- Li4InVO6 in Cm, +1% biaxial strain in the (001) plane, other dimensions held: PBE strain energy 0.918 meV/atom, average in-plane stress (tensile positive) 1.183 GPa